crystal & case & method & remark & Fermi-referenced Ru 3d5/2 XPS binding energy calibrated to a single measured peak [eV] & ΔBE(Ru 3d5/2) vs. the substrate peak [eV] \\
\hline
(2×2)-O_hcp/Ru(0001) at θ_O = 0.25 & surface Ru atom (bonded to H and 9 Ru, and to C of the adsorbate; 1.0 Å below the adsorbate-free surface's top heavy atom) beside the adsorbed product of the step Ru(dmbd)(CO)3 → C9H9O3Ru* + H* (Ru(dmbd)(CO)3 dissociates at a C-H bond of one of the diene's methyls; dmbd = 2,3-dimethylbutadiene), adsorbed at an areal density of 0.99/nm² & PBEsol ΔSCF on r²SCAN+rVV10 geometries & its lab check passed, but had no case like this; the product may have lower forms & 279.65 & -0.34 \\